Calculated properties

hybrid DFT (HSE06) run on ordered In₀.₂₅Al₀.₇₅As (No. 215), gold atom occupying an aluminum lattice site, an ordered alloy finished: lowest charge state that is stable = -2 e
r2SCAN ΔSCF on HSE06 geometries run on amorphous HfO2 on amorphous In3GaZn2O8, O atom (bonded to 1 Ga at 1.87 Å and 2 In at 2.07 to 2.22 Å; 3.4 Å from the defect's centre; 3.1 Å into the amorphous In3GaZn2O8 from the interface) at an O vacancy with added 2 H (charge +2; 1.3 Å into the amorphous In3GaZn2O8 from the interface) in a stack (remark: atoms' shifts narrowly missed their lab check; one small model of the interface) finished: oxygen 1s binding energy minus its average over the interior of the amorphous In₃GaZn₂O₈ lacking the defect = 0.22 eV
hybrid DFT (HSE06) run on wurtzite GaN (No. 186), manganese–vacancy defect pair (Mn_Ga–V_N), charge +2, spin 3/2, about Cs symmetry, nucleus: Mn with 3 N at 1.90 to 1.91 Å, part of the defect and with the most spin (remark: not checked against measurements; may be spin-contaminated) finished: C_Q(⁵⁵Mn) = -84.2 MHz, asymmetry parameter η = 0.76
RPBE//rev-vdW-DF2 run on reaction Cu(hfac)(cod)* → Cu(cyclo[CH2CH2CHCHCH2CHCHCH])(hfac)* + H* on Al-terminated θ-CuAl2(001) precovered with 1.6 hfac per nm², 1.83 nm² cell, cod: 1,5-cyclooctadiene, hfac: hexafluoroacetylacetonate (remark: the barrier may be far too high, as the path may not begin at the reactant's lowest pose; the surface itself rearranges; the layer rearranges into a higher form than its reference, and a lower one may exist; the barrier may be too low, as DFT didn't follow the whole path) finished: saddle-point energy with respect to the gaseous reactant = 2.01 eV
r2SCAN-D4//ωB97X-D3(BJ) run on gas-phase oxidative addition Rh(EtCp)(CO) + CH3OH → RhH(CH3O)(EtCp)(CO) (remark: the same calculation in ωB97M-V missed its lab check on activation energies) finished: singlet TS enthalpy relative to isolated reactants (T = 298 K) = -28.1 kJ mol⁻¹
rev-vdW-DF2 run on m-HfO₂(001), aminated, with bridging NH₂ and bridging OH densities of 3.8 and 3.8 per nm² respectively, band of the symmetric N-H stretch of NH2 bonded to two Hf (2 modes per cell) at the reacting site before the step N-H* + MoO2Cl2 → N-MoO2Cl* + HCl, 1.1 nm² cell (remark: such values missed their lab check in r2SCAN+rVV10) finished: intensity-weighted mean harmonic frequency = 3377 cm^-1
ωB97M-V//ωB97X-D3(BJ) run on an intermediate of the gas-phase ligand exchange Co(CH2CHCH2)(CO)3 + BCl3 → CoCl(CO)3 + BCl2CH2CHCH2, singlet, with both the old and the new bonds (remark: not checked against measurements) finished: relative enthalpy at 298 K (vs. separated reactants) = -29.4 kJ mol⁻¹
B3LYP-D4/C-PCM run on aqueous cleavage of the Si-B bond of SiH2(OH)-BH3⁻ (a cluster model of boron-doped silicon) by HF2⁻ with NH4⁺, 3 further explicit waters, etchant at 1 mol/L, its parts already together, direct path with no adduct (remark: this method missed its lab check) finished: increase in Gibbs energy at 25 °C across the pair of points setting the barrier in ωB97M-V = 77.9 kJ mol⁻¹
PBEsol ΔSCF on HSE06 geometries run on non-crystalline HfO₂ layer over a non-crystalline SiO₂ underlayer, Hf atom (bonded to 6 O at 1.98 to 2.20 Å; 3.7 Å from the defect's centre; 3.5 Å into the amorphous HfO2 from the interface) at interstitial H (charge +1; 4.0 Å into the amorphous HfO2 from the interface) in a stack (remark: atoms' shifts narrowly missed their lab check; one small model of the interface; includes a wider rearrangement of the stack; the frozen core made Hf's shifts 21% too large in test molecules) finished: hafnium 4f binding energy minus its average over the interior of the amorphous HfO₂ lacking the defect = 0.13 eV, initial-state contribution to the Hf 4f core-level shift relative to the mean line position inside defect-free amorphous HfO₂ = 0.12 eV, Hf 4f CLS, screening part (ref. mean line inside defect-free a-HfO₂) = 0.01 eV
binary-encounter-Bethe (BEB) theory on G0W0 levels//ωB97X-D3(BJ) run on gaseous AsMe2(NEt2), name: (diethylamino)dimethylarsine (remark: not checked against measurements) finished: total cross section for ionization by electron impact at 70 eV = 25.4 Å², total cross section for ionization by electron impact at 100 eV = 24.4 Å², total cross section for ionization by electron impact at 200 eV = 18.9 Å², total cross section for ionization by electron impact at 500 eV = 10.9 Å², total cross section for ionization by electron impact at 1000 eV = 6.55 Å²
DD-r2SCAN run on alpha-Al₂O₃ (No. 167), silver atom occupying an aluminum lattice site, net spin 1 μB at charge -1 and 0 μB at charge -2 (remark: such values missed their lab check) finished: Franck–Condon shift d_FC in charge state -1, from the geometry of charge state -2 = 1.54 eV, Huang-Rhys parameter for charge state -1, from the relaxed geometry of charge state -2 = 44, effective mode energy in charge state -1, one-dimensional -1/-2 configuration coordinate = 28 meV, Franck–Condon shift d_FC in charge state -2, from the geometry of charge state -1 = 1.64 eV, Huang-Rhys parameter for charge state -2, from the relaxed geometry of charge state -1 = 53, effective mode energy in charge state -2, one-dimensional -1/-2 configuration coordinate = 25 meV
r2SCAN+rVV10 run on clean Ir(111), band of the skeletal bend at CH bonded to two C and Pt (mixed with the skeletal bend at C bonded to three C; the lower in wavenumber of 2 such; 2 modes per cell) at the reacting site after the step Pt(MeCp)Me3 → Pt(MeCp)Me2* + Me*, 1.0 nm² cell (remark: not checked against measurements; other bonds also changed, which the equation doesn't show; the product may have lower forms) finished: surface-normal component of the infrared intensity per cell = 1.3 km/mol